DFT results

Calculations on Sn2GeZnO4 (space group Pm) with HSE06@PBE yield a calculated band gap of 0.8 eV.
With revTPSS, we obtain for a 2D form of Ga4Se3S (space group Cm) (thickness of 2 layers) (remark: doubtful) an ionization potential of 5.6 eV.
Calculations on a (110)-oriented surface of rock-salt LiCl (5.4 Å slab) with LDA yield an electron affinity of 2.0 eV.
Calculations on a (100)-oriented surface of Sc3Pb (space group I4/mmm) (6.5 Å slab) with BLYP yield a surface energy of 0.9 J/m².
Calculations on InGaSe2 (space group Pm) with PBE+D3(BJ) yield a hole mass (harmonic mean over directions) of 0.153 m_e.
With PBE, we obtain for a (110)-oriented surface of chalcopyrite-type ZnGeP2 (5.8 Å slab) a mean distance to the nearest neighbour of 2.321 Å, a distance between the film's outermost nuclei of 4.496 Å and a shortest distance between two atoms of 2.246 Å.
With PBE, we obtain for the (11-20) surface of InAl3P4 (space group P3m1) (5.9 Å film) an electron affinity of 4.4 eV.
With rev-vdW-DF2, we obtain for TaMo3S5Se3 (space group P3m1) (remark: doubtful) a largest spin moment on one atom of 0.088 μB.
Calculations on a neutral Ge vacancy in PbGe (space group F-43m) (32-atom simulation cell, Ge-rich chemical potentials) with MACE-MPA-0 (machine-learned potential) yield a formation energy of -0.1 eV.
Calculations on Co3PtGeSi3 (space group R3) with PBE (remark: doubtful: the average over energy may be far from the value at the Fermi level itself, and can even change the other way) yield a density of states within about 0.4 eV of the Fermi level of 0.398 states/eV per atom.
Calculations on neutral interstitial Cu in CuP2 (space group P2_1/c) (24-atom simulation cell, P-rich chemical potentials) with r2SCAN yield a formation energy of 2.3 eV.
With AM05, we obtain for a (010)-oriented surface of SiGe (space group C2/c) (H-capped slab of thickness 11.8 Å) an electron affinity of 3.4 eV.
With PBEsol, we obtain for a (110)-oriented surface of CdZnTe2 (space group I-42d) (6.7 Å slab) an ionization potential of 5.3 eV.
Calculations on a (10-10)-oriented surface of Ti3CN2 (space group P-3m1) (5.2 Å slab) with PBE yield a surface energy of 3.0 J/m².
With PBE+D3, we obtain for a (10-10)-oriented surface of MgZnO2 (space group R-3m) (5.3 Å slab) (remark: doubtful: it includes the strain energy of another functional's geometry) a surface energy of 2.0 J/m².
With TPSS, we obtain for a (100)-oriented surface of BAl2As2Sb (space group Imm2) (3.9 Å slab) a calculated smallest direct gap of 1.751 eV.
Calculations on YInSc8Ga2N12 (space group C2/m) with PET-MAD-S 1.6 (machine-learned potential) yield a highest zone-centre vibration of the computed cell of 699.9 cm⁻¹.
With r2SCAN, we obtain for Ga5P2As3 (space group Cm) a lattice constant a of 6.830 Å, a lattice constant b of 19.74 Å and a lattice constant c of 3.946 Å.
With PBE, we obtain for O substituting for N (site 6 of 6) in Hf2TiNb3N6 (space group P3m1) (4.17% O) a density of states within about 0.4 eV of the Fermi level of 0.330 states/eV per atom.
With r2SCAN, we obtain for a neutral Cd vacancy in CdHgZnTe3 (space group P3m1) (24-atom cell) a mean outward shift of the defect site's first shell of neighbours of -0.252 Å and a largest shift of a host atom of 0.320 Å.
With PBEsol, we obtain for a (100)-oriented surface of CeNi2Ge2 (space group I4/mmm) (8.2 Å slab) a surface energy of 1.6 J/m².
Calculations on Sc5InY2N8 (space group Pm) with r2SCAN yield a hole mass (harmonic mean over directions) of 0.478 m_e and an energy of mixing from Sc3YN4 and In3YN4 in the P21/m structure of 12.93 meV/atom.
With optB88-vdW, we obtain for the (010) surface of Ti6CN5 (space group C2/m) (9.0 Å film) a calculated band gap of 0.0 eV.
Calculations on neutral interstitial O in TiZrS2Se2 (space group P-3m1) (24 atoms per supercell) with rev-vdW-DF2 yield a density of states within about 0.4 eV of the Fermi level of 0.336 states/eV per atom.
With PBE, we obtain for KNaAg2Se2 (space group Cm) (remark: doubtful: the cell and its end members may not have kept one structure) an energy of mixing from KAg3Se2 and KNa3Se2 in the C2/m structure of -10.00 meV/atom.
Calculations on neutral Se on the Te site in WMoSe3Te (space group P3m1) (24 atoms per supercell, pure elements as reference) with r2SCAN+D3(BJ) yield a formation energy of -0.8 eV.
Calculations on hcp Cu (space group P6_3/mmc) with PBEsol yield a density of states within about 0.2 eV of the Fermi level of 0.325 states/eV per atom and a mean Fermi velocity of 9.572 10⁵ m/s.
With PBEsol, we obtain for Hf2ZrSnO8 (space group P1) a mean electronic relative permittivity of 4.940 and a long-wavelength refractive index (mean over directions) of 2.223.
Calculations on an In substitutional on Ge in ZrGeO4 (space group P4/nbm) (on 1 of 4 sublattice sites) with r2SCAN+D3(BJ)-ATM yield a substitution energy of 2.6 eV.
Calculations on a (010)-oriented surface of Ta3CN2 (space group Imm2) (4.5 Å slab) with PBE yield a work function of 4.7 eV.
Calculations on a Ga substitutional on Si in ScInSi2O7 (space group C2) (on 1 of 6 sublattice sites) with LDA yield a net spin moment of the cell of 1 μB and a largest spin moment on one atom of 0.303 μB.
Calculations on ZrHf5C6 (space group C2/m) with PBEsol yield a density of states within about 0.4 eV of the Fermi level of 0.148 states/eV per atom.